Formula  Symmetry  System  Method  Density of states within about 0.4 eV of the Fermi level [states/eV per atom]
intermetallic V$_{2}$Ru$_{3}$Ir$_{3}$  R$\bar{3}$m  1:1 superlattice  r2SCAN+SOC  0.799
intermetallic CoIn$_{2}$  P4/mmm  -  vdW-DF-cx  0.685